DFT results

With DFT (r2SCAN), we obtain for orthorhombic TaNb3V4Al4 [Pmm2] an electronic density of states near the Fermi level (within about 0.4 eV) of 0.811 states/eV per atom, a highest zone-center phonon frequency of the computed cell of 518.6 cm^-1 and a mixing enthalpy with respect to Imma TaVAl and Imma NbVAl of 0.920 meV per atom. Calculations on orthorhombic TaVAl [Imma] with BEEF-vdW yield an electronic density of states near the Fermi level (within about 0.4 eV) of 0.853 states/eV per atom. Calculations on tetragonal PtAl [P4/nmm] with OFR2 yield an electronic density of states near the Fermi level (within about 0.4 eV) of 0.276 states/eV per atom. Calculations on cubic perovskite BaMoO3 [Pm-3m] with DFT (PBEsol) yield an electronic density of states near the Fermi level (within about 0.4 eV) of 0.383 states/eV per atom. With DFT (r2SCAN), we obtain for orthorhombic Ru2NiPtO8 [Immm] (keeping the Ru2PdPtO8 lattice) an electronic density of states near the Fermi level (within about 0.4 eV) of 0.457 states/eV per atom, a spin polarization near the Fermi level of 11.73 % and a maximum local spin moment of 1.556 μ_B. With DFT (PBEsol), we obtain for triclinic Ca4Sn6AlZn [P1] an electronic density of states near the Fermi level (within about 0.4 eV) of 0.476 states/eV per atom and a mixing enthalpy with respect to Cm Ca2Sn3Al and Cm Ca2Sn3Zn of 0.042 meV per atom. With hybrid DFT (HSE06), we obtain for AuLi [Pmma] an electronic density of states near the Fermi level (within about 0.4 eV) of 0.192 states/eV per atom and a highest zone-center phonon frequency of the computed cell of 344.2 cm^-1. With vdW-DF2, we obtain for TaV2N3 [P31m] an electronic density of states near the Fermi level (within about 0.4 eV) of 0.682 states/eV per atom. Calculations on Lu2SbTe [C2/m] with hybrid DFT (HSE06) yield an electronic density of states near the Fermi level (within about 0.4 eV) of 0.339 states/eV per atom and a highest zone-center phonon frequency of the computed cell of 162.4 cm^-1. With DFT (r2SCAN), we obtain for trigonal W2Ti2S7Se [P3m1] an electronic density of states near the Fermi level (within about 0.4 eV) of 0.253 states/eV per atom. With DFT (LDA), we obtain for monoclinic CaFeO2 [C2/m] an electronic density of states near the Fermi level (within about 0.4 eV) of 0.487 states/eV per atom, a spin polarization near the Fermi level of -59.71 % and a maximum local spin moment of 2.631 μ_B. Calculations on TiAgGa [Amm2] (on the lattice of ScAgGa) with DFT (r2SCAN) yield an electronic density of states near the Fermi level (within about 0.4 eV) of 0.825 states/eV per atom, an intraband plasma frequency ω_p (isotropic average) of 3.447 eV and an orientationally averaged ρλ figure of merit of 14.20 10⁻¹⁶ Ω m².